crystal & symmetry & method & result \\
\hline
AuInSnSe$_3$ & Cmcm, no. 63 & r²SCAN+rVV10 & 5d orbital population per Au atom (occupied states) 9.6; barycentre of the filled part of the Au 5d band referenced to the valence band edge E$_v$ -4.44 eV; 5s orbital population per In atom (occupied states) 1.0; barycentre of the filled part of the In 5s band referenced to the valence band edge E$_v$ -6.63 eV; 5p orbital population per In atom (occupied states) 1.6; 5s orbital population per Sn atom (occupied states) 1.8 \\
Ca2NiTe4O10Cl2 & P-1 & r²SCAN+U & 3p orbital population per Cl atom (occupied states) 5.7; barycentre of the filled part of the Cl 3p band referenced to the valence band edge E$_v$ -1.51 eV; 2p orbital population per O atom (occupied states) 5.1; barycentre of the filled part of the O 2p band referenced to the valence band edge E$_v$ -2.84 eV \\
CsAgSnCl6 & P312 & r²SCAN+rVV10 & 5p orbital population per Cs atom (occupied states) 6.0; barycentre of the filled part of the Cs 5p band referenced to the valence band edge E$_v$ -7.10 eV; 4d orbital population per Ag atom (occupied states) 9.9; barycentre of the filled part of the Ag 4d band referenced to the valence band edge E$_v$ -1.41 eV; 5s orbital population per Sn atom (occupied states) 1.1; barycentre of the filled part of the Sn 5s band referenced to the valence band edge E$_v$ -8.83 eV \\
La2Y2In3 & Cmmm & r2SCAN meta-GGA & 5s orbital population per In atom (occupied states) 1.2; E$_F$-referenced center of mass of the occupied In 5s partial DOS -5.64 eV; 5p orbital population per In atom (occupied states) 2.1; E$_F$-referenced center of mass of the occupied In 5p partial DOS -1.96 eV \\
TlCr$_3$S$_5$ & C2/m, no. 12 & r2SCAN meta-GGA & 6s orbital population per Tl atom (occupied states) 1.8; barycentre of the filled part of the Tl 6s band referenced to the valence band edge E$_v$ -4.95 eV; 6p orbital population per Tl atom (occupied states) 0.9; 3d orbital population per Cr atom (occupied states) 4.7; barycentre of the filled part of the Cr 3d band referenced to the valence band edge E$_v$ -2.55 eV; 3p orbital population per S atom (occupied states) 4.7 \\
C5H12N2O & P21/c & r²SCAN+rVV10 & 2p orbital population per C atom (occupied states) 2.8; barycentre of the filled part of the C 2p band referenced to the valence band edge E$_v$ -4.64 eV; 1s orbital population per H atom (occupied states) 0.7; barycentre of the filled part of the H 1s band referenced to the valence band edge E$_v$ -5.30 eV; 2p orbital population per O atom (occupied states) 4.8; barycentre of the filled part of the O 2p band referenced to the valence band edge E$_v$ -2.68 eV \\
La$_6$Ga$_2$Ge & Immm, no. 71 & r2SCAN meta-GGA & 4p orbital population per Ga atom (occupied states) 2.1; E$_F$-referenced center of mass of the occupied Ga 4p partial DOS -1.23 eV; 4s orbital population per Ge atom (occupied states) 1.4; E$_F$-referenced center of mass of the occupied Ge 4s partial DOS -7.93 eV; 4p orbital population per Ge atom (occupied states) 3.0; E$_F$-referenced center of mass of the occupied Ge 4p partial DOS -1.83 eV \\
Na3Tb2TmS6 & C2/m & r2SCAN meta-GGA & 5d orbital population per Tb atom (occupied states) 1.8; 5d orbital population per Tm atom (occupied states) 1.8; 3p orbital population per S atom (occupied states) 4.9; barycentre of the filled part of the S 3p band referenced to the valence band edge E$_v$ -1.55 eV \\
RbAg$_2$AsCl$_8$ & P$\bar{1}$, no. 2 & r²SCAN+rVV10 & 4p orbital population per Rb atom (occupied states) 6.0; E$_F$-referenced center of mass of the occupied Rb 4p partial DOS -9.56 eV; 4d orbital population per Ag atom (occupied states) 9.6; E$_F$-referenced center of mass of the occupied Ag 4d partial DOS -3.16 eV; 4s orbital population per As atom (occupied states) 1.8; E$_F$-referenced center of mass of the occupied As 4s partial DOS -10.75 eV \\
La$_2$Pd$_2$Cu$_{15}$ & R$\bar{3}$m, no. 166 & r2SCAN meta-GGA & 5d orbital population per La atom (occupied states) 2.4; E$_F$-referenced center of mass of the occupied La 5d partial DOS -3.02 eV; 4f orbital population per La atom (occupied states) 0.2; E$_F$-referenced center of mass of the occupied La 4f partial DOS -2.38 eV; 4d orbital population per Pd atom (occupied states) 9.4; E$_F$-referenced center of mass of the occupied Pd 4d partial DOS -3.20 eV \\
Sc$_6$Si$_2$Se$_3$S & C2/m, no. 12 & r2SCAN meta-GGA & 3p orbital population per S atom (occupied states) 4.8; E$_F$-referenced center of mass of the occupied S 3p partial DOS -5.30 eV \\
BaPtPuO$_6$ & P$\bar{3}$1c, no. 163 & r2SCAN meta-GGA & 5p orbital population per Ba atom (occupied states) 5.9; barycentre of the filled part of the Ba 5p band referenced to the valence band edge E$_v$ -11.20 eV; 5d orbital population per Pt atom (occupied states) 7.5; barycentre of the filled part of the Pt 5d band referenced to the valence band edge E$_v$ -4.17 eV; 6d orbital population per Pu atom (occupied states) 1.5; barycentre of the filled part of the Pu 6d band referenced to the valence band edge E$_v$ -4.43 eV \\